With r2SCAN on r2SCAN+rVV10 geometries, we obtain for a C atom (bonded to 2 H and 2 C; one of 2 alike) of intact adsorbed Ru(EtCp)2 on bare, unpassivated (111) Cu2O (coverage 0.81 per nm²) (remark: another termination may be more stable; the surface is metastable, as it has a lower form) a ground-state partial charge on C from Bader analysis of 0.08 e, a final-state partial charge on C from Bader analysis, including the charge of the core hole of -1.06 e and an adsorbate Bader electron gain in the core-hole state (overstates charge transfer) of 0.14.

Calculations on a C atom (bonded to N and 3 C; one of 2 alike) of intact adsorbed SiH2(NHtBu)2 on pristine molybdenum (110) substrate (coverage 0.65 per nm²) with r2SCAN on r2SCAN+rVV10 geometries (remark: at best metastable, as a reacted form is lower) yield a ground-state partial charge on C from Bader analysis of 0.38 e, a final-state partial charge on C from Bader analysis, including the charge of the core hole of -0.70 e and an adsorbate Bader electron gain in the core-hole state (overstates charge transfer) of 0.51.

With r2SCAN on r2SCAN+rVV10 geometries, we obtain for a C atom (in C4H11O2Si; bonded to 2 H, O and C; one of 2 alike) of the adsorbed product of the step O-Si(OEt)3* → O-SiH(OEt)2* + MeCH=O (earlier: Si(OEt)4 binds at O-H and loses OEt as EtOH) on α-cristobalite SiO2(101) surface with 4.9 single silanol groups per nm² (coverage 0.61 per nm²) (remark: the product may have lower forms) a ground-state partial charge on C from Bader analysis of 0.48 e, a final-state partial charge on C from Bader analysis, including the charge of the core hole of -0.60 e, an adsorbate Bader electron gain in the core-hole state (overstates charge transfer) of 0.08 and a CLS_max − CLS_min for C 1s over like atoms (initial state) of 0.06 eV.

With r2SCAN on r2SCAN+rVV10 geometries, we obtain for a C atom (bonded to H, 2 C and Zr; one of 5 alike) of intact adsorbed ZrCp(NMe2)3 on bare, unpassivated (110) GaAs (coverage 0.74 per nm²) a ground-state partial charge on C from Bader analysis of -0.21 e, a final-state partial charge on C from Bader analysis, including the charge of the core hole of -1.30 e, an adsorbate Bader electron gain in the core-hole state (overstates charge transfer) of 0.14 and a CLS_max − CLS_min for C 1s over like atoms (initial state) of 0.10 eV.

Calculations on a C atom (bonded to 3 H and C) of intact adsorbed EtSH on pristine copper (100) substrate (coverage 0.99 per nm²) with r2SCAN on r2SCAN+rVV10 geometries (remark: the hole is probably overscreened in this small cell) yield a final-state partial charge on C from Bader analysis, including the charge of the core hole of -1.09 e and an adsorbate Bader electron gain in the core-hole state (overstates charge transfer) of 0.47.

With r2SCAN on r2SCAN+rVV10 geometries, we obtain for a C atom (in CH3; bonded to 3 H, and to C of the surface) of reacted SiMe3Cl (split into C2H6ClSi (on C) and CH3 (on C)) on clean, symmetrically dimerized (2×1) diamond(100) surface (coverage 0.99 per nm²) (remark: other products may be lower) a ground-state partial charge on C from Bader analysis of -0.05 e, a final-state partial charge on C from Bader analysis, including the charge of the core hole of -1.16 e and an adsorbate Bader electron gain in the core-hole state (overstates charge transfer) of 0.68.

With r2SCAN on r2SCAN+rVV10 geometries, we obtain for a C atom (bonded to H, O and C, and to N of the surface) of intact adsorbed MeCHO on NH2-, OH- and NH-terminated amorphous Si2N2O (1.7, 3.4 and 3.4 per nm², respectively) (coverage 0.85 per nm²) (remark: one small patch, and a learned potential made the glass; the surface is metastable, as it has a lower form; at best metastable, as a reacted form is lower) a ground-state partial charge on C from Bader analysis of 0.89 e, a final-state partial charge on C from Bader analysis, including the charge of the core hole of -0.25 e and an adsorbate Bader electron gain in the core-hole state (overstates charge transfer) of 0.66.

With r2SCAN on r2SCAN+rVV10 geometries, we obtain for a C atom (bonded to 3 H and C; 2.0 Å above the adsorbate-free surface's top heavy atom; one of 7 alike) of intact adsorbed Ti(OiPr)4 on pristine (0001) facet of β-phase Si3N4 (coverage 0.67 per nm²) (remark: the surface is metastable, as it has a lower form) a ground-state partial charge on C from Bader analysis of -0.03 e, a final-state partial charge on C from Bader analysis, including the charge of the core hole of -1.14 e, an adsorbate Bader electron gain in the core-hole state (overstates charge transfer) of 0.13 and a CLS_max − CLS_min for C 1s over like atoms (initial state) of 0.48 eV.

With r2SCAN on r2SCAN+rVV10 geometries, we obtain for a C atom (bonded to H, 2 C and Co, and to Ru of the surface) of intact adsorbed CoCp2 on bare RuAl(110) (coverage 1.00 per nm²) (remark: partly dissociated, with a bond stretched by over 18%; may be in another magnetic state; at best metastable, as a reacted form is lower) a ground-state partial charge on C from Bader analysis of -0.20 e, a final-state partial charge on C from Bader analysis, including the charge of the core hole of -1.17 e and an adsorbate Bader electron gain in the core-hole state (overstates charge transfer) of 0.91.

Calculations on a C atom (in C11H25HfN3; bonded to 3 H and N; C-N 1.47 Å) of reacted HfCp(NMe2)3 (turned into C11H25HfN3 (with H2 from the slab, on O)) on hydroxylated β-Ga2O3(010) surface with 5.8 terminal and 5.8 bridging OH groups per nm² (coverage 0.73 per nm²) with r2SCAN on r2SCAN+rVV10 geometries (remark: other products may be lower) yield a ground-state partial charge on C from Bader analysis of 0.35 e, a final-state partial charge on C from Bader analysis, including the charge of the core hole of -0.79 e and an adsorbate Bader electron gain in the core-hole state (overstates charge transfer) of 0.10.

With r2SCAN on r2SCAN+rVV10 geometries, we obtain for a C atom (bonded to H, N and C; one of 2 alike) of intact adsorbed pyridine on bare, unpassivated (110) In0.5Ga0.5As (coverage 0.69 per nm²) (remark: the alloy is an ordered stand-in; less sure, as electrons probably drifted into a level that the hole pulls down) a final-state partial charge on C from Bader analysis, including the charge of the core hole of -0.74 e and an adsorbate Bader electron gain in the core-hole state (overstates charge transfer) of 0.41.

Calculations on a C atom (in CH3AlCl2; bonded to 3 H and Al, and to Ti of the surface) of reacted AlMeCl2 (inserted into a surface bond) on clean (001) face of TiSi2 in the C54 structure (coverage 0.64 per nm²) with r2SCAN on r2SCAN+rVV10 geometries (remark: the thin slab distorts; the surface is metastable, as it has a lower form; other products may be lower) yield a ground-state partial charge on C from Bader analysis of -0.78 e, a final-state partial charge on C from Bader analysis, including the charge of the core hole of -1.37 e and an adsorbate Bader electron gain in the core-hole state (overstates charge transfer) of 0.52.

With r²SCAN, we obtain for cleavage fracture on a (10-10) plane decorated with C_N substitutional defects in hexagonal TaN (tantalum nitride) in P-6m2, no. 187 (WC-type structure, 2.95 C per nm² or 1 per 4 primitive cells of the plane, neutral cell, cut between atomic planes 1.70 Å apart, with N outermost on one side and Ta on the other, with C in the crystal before cleaving) (remark: r2SCAN probably overstates the clean faces' magnetism) a Bader charge on C of -1.70 e, a closest C-Ta contact of 2.221 Å and a length increase ΔL perpendicular to the sheet of 0.02 Å.

With r2SCAN on r2SCAN+rVV10 geometries, we obtain for a C atom (bonded to 3 H and Al) of intact adsorbed AlMeCl2 on pristine ruthenium (0001) substrate (coverage 0.99 per nm²) (remark: at best metastable, as a reacted form is lower) a ground-state partial charge on C from Bader analysis of -0.69 e, a final-state partial charge on C from Bader analysis, including the charge of the core hole of -1.36 e and an adsorbate Bader electron gain in the core-hole state (overstates charge transfer) of 0.52.

With r2SCAN on r2SCAN+rVV10 geometries, we obtain for a C atom (in C2H5S; bonded to 2 H, C and S) of reacted EtSH (split into C2H5S (on La) and H (on O)) on bare hexagonal La2O3(0001) (coverage 0.83 per nm²) (remark: other products may be lower; a little less sure, as it converged slowly) a final-state partial charge on C from Bader analysis, including the charge of the core hole of -1.06 e and an adsorbate Bader electron gain in the core-hole state (overstates charge transfer) of 0.21.

Calculations on a C atom (bonded to 2 H, N and C; one of 4 alike) of intact adsorbed Hf(NEtMe)4 on hydroxylated monoclinic (-111) HfO2 with surface densities of 2.3 × 10¹⁴ cm⁻² terminal OH, 2.3 × 10¹⁴ cm⁻² bridging OH and 2.3 × 10¹⁴ cm⁻² H2O (coverage 0.76 per nm²) with r2SCAN on r2SCAN+rVV10 geometries (remark: at best metastable, as a reacted form is lower; a bond of the surface opens) yield a ground-state partial charge on C from Bader analysis of 0.39 e, a final-state partial charge on C from Bader analysis, including the charge of the core hole of -0.74 e, an adsorbate Bader electron gain in the core-hole state (overstates charge transfer) of 0.08 and a CLS_max − CLS_min for C 1s over like atoms (initial state) of 0.43 eV.

Calculations on a C atom (bonded to 2 F and C, and to Ge of the surface) of intact adsorbed hexafluorobutadiene on bare Si0.5Ge0.5(100), with buckled dimers (p(2×2)) (coverage 0.82 per nm²) with r2SCAN on r2SCAN+rVV10 geometries (remark: one random arrangement of the alloy) yield a ground-state partial charge on C from Bader analysis of 0.94 e, a final-state partial charge on C from Bader analysis, including the charge of the core hole of 0.16 e and an adsorbate Bader electron gain in the core-hole state (overstates charge transfer) of 0.49.

With r2SCAN on r2SCAN+rVV10 geometries, we obtain for a C atom (bonded to H and 2 C) of intact adsorbed pyrrole on bare Ge(100), with buckled dimers (p(2×2)) (coverage 0.78 per nm²) a ground-state partial charge on C from Bader analysis of 0.13 e.

Calculations on a C atom (bonded to 2 H, C and S) of intact adsorbed BuSH on clean m-ZrO2(-111) (coverage 0.75 per nm²) with r2SCAN on r2SCAN+rVV10 geometries (remark: at best metastable, as a reacted form is lower) yield a ground-state partial charge on C from Bader analysis of -0.07 e, a final-state partial charge on C from Bader analysis, including the charge of the core hole of -1.07 e and an adsorbate Bader electron gain in the core-hole state (overstates charge transfer) of 0.16.

With r²SCAN, we obtain for Mg on Si's site next to vanadium (V, which isn't a vacancy) on Si's site in 4H-SiC in P63mc (4H polytype, charge -1, on the Si site with 4 C at 1.88 to 1.89 Å and the Si site with 4 C at 1.89 to 1.90 Å, atom: C with 1 V at 1.82 Å, 2 Si at 1.86 Å and 1 Mg at 2.14 Å, 1.8 Å from the defect) a ground-state q_Bader(C) of -2.15 e and a defect-induced change in the Bader charge on carbon of 0.58 e.

Calculations on C on N's site next to Mg on B's site in BN in F-43m (charge 0, atom: C with 3 B at 1.55 Å and 1 Mg at 1.91 Å, part of the defect) with r²SCAN yield a ground-state q_Bader(C) of -1.83 e.

Calculations on a C atom (in C9H17HfN2; bonded to 3 H and N; C-N 1.41 Å) of reacted HfCp(NMe2)3 (split into C9H17HfN2 (on O) and C2H6N (on Sn)) on clean rutile SnO2(110) (coverage 0.78 per nm²) with r2SCAN on r2SCAN+rVV10 geometries (remark: other products may be lower) yield a ground-state partial charge on C from Bader analysis of 0.43 e, a final-state partial charge on C from Bader analysis, including the charge of the core hole of -0.68 e and an adsorbate Bader electron gain in the core-hole state (overstates charge transfer) of 0.21.

Calculations on a C atom (in CH3; bonded to 3 H, and to 2 Rh of the surface) of the adsorbed product of the step OMe* → O* + CH3* (earlier: OMe is adsorbed alone) on pristine rhodium (111) substrate (coverage 1.01 per nm²) with r2SCAN on r2SCAN+rVV10 geometries (remark: the product may have lower forms) yield a ground-state partial charge on C from Bader analysis of -0.23 e, a final-state partial charge on C from Bader analysis, including the charge of the core hole of -1.10 e and an adsorbate Bader electron gain in the core-hole state (overstates charge transfer) of 0.73.

Calculations on a C atom (in C6H14N; bonded to 3 H and C; one of 4 alike) of the adsorbed product of the step SiH3(NiPr2) → SiH3* + NiPr2* on clean rutile TiO2(110) (coverage 0.87 per nm²) with r2SCAN on r2SCAN+rVV10 geometries (remark: the product may have lower forms) yield a ground-state partial charge on C from Bader analysis of 0.02 e, a final-state partial charge on C from Bader analysis, including the charge of the core hole of -1.09 e, an adsorbate Bader electron gain in the core-hole state (overstates charge transfer) of 0.21 and a CLS_max − CLS_min for C 1s over like atoms (initial state) of 0.35 eV.

With r2SCAN on r2SCAN+rVV10 geometries, we obtain for a C atom (bonded to 3 H and Si; one of 6 alike) of intact adsorbed SiMe3(NHSiMe3) on bare InP(110) (coverage 0.68 per nm²) a ground-state partial charge on C from Bader analysis of -0.69 e, a final-state partial charge on C from Bader analysis, including the charge of the core hole of -1.40 e, an adsorbate Bader electron gain in the core-hole state (overstates charge transfer) of 0.13 and a CLS_max − CLS_min for C 1s over like atoms (initial state) of 0.31 eV.

With r2SCAN on r2SCAN+rVV10 geometries, we obtain for a C atom (bonded to 2 H, N and C; one of 4 alike) of intact adsorbed Zr(NEtMe)4 on clean NiSi(010) surface (indexed in Pnma with b as the shortest axis) (coverage 0.44 per nm²) (remark: the thin slab distorts; the surface is metastable, as it has a lower form; partly dissociated, with a bond stretched by over 18%) a ground-state partial charge on C from Bader analysis of 0.35 e and a CLS_max − CLS_min for C 1s over like atoms (initial state) of 0.55 eV.

With r2SCAN on r2SCAN+rVV10 geometries, we obtain for a C atom (bonded to H and 2 C; one of 4 alike) of intact adsorbed HfCp(NMe2)3 on hydroxylated wurtzite ZnO(0001), with 5.6 bridging OH per nm² (coverage 0.92 per nm²) (remark: the slab has an unscreened polarization field; partly dissociated, with a bond stretched by over 18%; a bond of the surface opens) a ground-state partial charge on C from Bader analysis of -0.11 e, a final-state partial charge on C from Bader analysis, including the charge of the core hole of -1.23 e, an adsorbate Bader electron gain in the core-hole state (overstates charge transfer) of 0.15 and a CLS_max − CLS_min for C 1s over like atoms (initial state) of 0.22 eV.

With r²SCAN, we obtain for interstitial carbon (C_i) diffusion in hexagonal Pd2Si (palladium silicide) in P-62m, no. 189 (at the highest saddle for diffusion in three dimensions, C next to 2 Si and 3 Pd) a Bader charge on C of -1.53 e and a Bader atomic volume of carbon of 10.1 Å3.

Calculations on a C atom (bonded to H, N and C, and to Ta of the surface; C-N 1.45 Å, C-C 1.50 Å, C-surface Ta 2.35 Å) of intact adsorbed pyridine on pristine tantalum (110) substrate (coverage 0.81 per nm²) with r2SCAN on r2SCAN+rVV10 geometries yield a ground-state partial charge on C from Bader analysis of -0.04 e, a final-state partial charge on C from Bader analysis, including the charge of the core hole of -0.86 e and an adsorbate Bader electron gain in the core-hole state (overstates charge transfer) of 0.77.

Calculations on a nearest-neighbor C_N–Hf_Al pair in w-AlN (charge 0, atom: C with 3 Al at 1.92 Å and 1 Hf at 2.03 Å, part of the defect) with r²SCAN yield a ground-state q_Bader(C) of -2.60 e.

Calculations on a C atom (bonded to H, 2 C and Ru; C-C 1.42 Å, C-Ru 2.20 Å; one of 6 alike) of intact adsorbed (benzene)(1,3-cyclohexadiene)ruthenium on bare Co(0001) (coverage 1.19 per nm²) with r2SCAN on r2SCAN+rVV10 geometries (remark: partly dissociated, with a bond stretched by over 18%; a charge-transfer final state, so the main line may lie higher) yield a final-state partial charge on C from Bader analysis, including the charge of the core hole of -1.25 e and an adsorbate Bader electron gain in the core-hole state (overstates charge transfer) of 0.88.

Calculations on a C atom (in C2H6Al; bonded to 3 H and Al; C-Al 1.98 Å) of the adsorbed product of the step AlMe3 → AlMe2* + Me* on bare, unpassivated (110) InAs (coverage 0.64 per nm²) with r2SCAN on r2SCAN+rVV10 geometries (remark: the product may have lower forms) yield a ground-state partial charge on C from Bader analysis of -0.63 e, a final-state partial charge on C from Bader analysis, including the charge of the core hole of -1.39 e and an adsorbate Bader electron gain in the core-hole state (overstates charge transfer) of 0.22.